At the HSEsol level, Ag₂WO₄ (space group Pnn2) shows a highest zone-centre mode frequency (LO/TO splitting included) of 947 cm^-1.
At the r2SCAN level, Ti2InC (space group P63/mmc) (remark: the same as without the splitting, since it is a metal in r²SCAN) shows a highest zone-centre mode frequency (LO/TO splitting included) of 632 cm^-1.
According to r2SCAN, K₂SO₄ (space group Pnma) has a highest zone-centre mode frequency (LO/TO splitting included) of 1189 cm^-1.
According to r2SCAN+D4, chalcopyrite AgGaS2 (space group I-42d) has a highest zone-centre mode frequency (LO/TO splitting included) of 396 cm^-1.
According to vdW-DF-cx, monoclinic BiMnO₃ (space group C2/c) (remark: the same as without the splitting, since it is a metal in vdW-DF-cx) has a highest zone-centre mode frequency (LO/TO splitting included) of 528 cm^-1.
Experimentally, ZnSe (F-43m) has a zone-centre LO phonon of 252 cm⁻¹ (cubic, bulk). According to B3LYP, zinc-blende ZnSe has a highest zone-centre mode frequency (LO/TO splitting included) of 240 cm^-1 and a LO(Γ) frequency of 240 cm^-1.
At the r2SCAN+U, harmonic level, T′-Nd2CuO4 (space group I4/mmm) (remark: with Born charges and ε∞ in PBEsol+U) shows a highest zone-centre mode frequency (LO/TO splitting included) of 566 cm^-1.
According to PBEsol, FePS₃ (space group C2/m) (remark: the same as without the splitting, since it is a metal in PBEsol) has a highest zone-centre mode frequency (LO/TO splitting included) of 504 cm^-1.
Experimentally, MgO (Fm-3m) has a zone-centre LO phonon of 21.52 THz. At the B3LYP level, rock-salt MgO shows a highest zone-centre mode frequency (LO/TO splitting included) of 715 cm^-1 and a LO(Γ) frequency of 715 cm^-1.
At the MS2 level, Ti3AlC2 (space group P63/mmc) (remark: the same as without the splitting, since it is a metal in MS2) shows a highest zone-centre mode frequency (LO/TO splitting included) of 677 cm^-1.
As measured, YbS (Fm-3m) has a zone-centre LO phonon of 272 cm⁻¹ (IR). According to PBE, NaCl-type YbS (remark: the same as without the splitting, since it is a metal in PBE) has a highest zone-centre mode frequency (LO/TO splitting included) of 215 cm^-1.
According to PBE0, monoclinic GaTe has a highest zone-centre mode frequency (LO/TO splitting included) of 286 cm^-1.
When EuTe (phase not stated) is measured, the zone-centre LO phonon is 145 cm⁻¹ (1.8 K, resonant Raman scattering). According to optB88-vdW, rock-salt EuTe (space group Fm3̄m) (remark: the same as without the splitting, since it is a metal in optB88-vdW) has a highest zone-centre mode frequency (LO/TO splitting included) of 115 cm^-1.
According to revPBE, KPb2Cl5 (space group P21/c) has a highest zone-centre mode frequency (LO/TO splitting included) of 214 cm^-1.
At the B3LYP level, rhombohedral Bi₂Te₃ (remark: it relaxed far from the starting structure) shows a highest zone-centre mode frequency (LO/TO splitting included) of 141 cm^-1.
In the lab, YbTe (Fm-3m) shows a zone-centre LO phonon of 145 cm⁻¹ (IR). At the vdW-DF-cx level, YbTe (space group Fm-3m) (remark: the same as without the splitting, since it is a metal in vdW-DF-cx) shows a highest zone-centre mode frequency (LO/TO splitting included) of 125 cm^-1.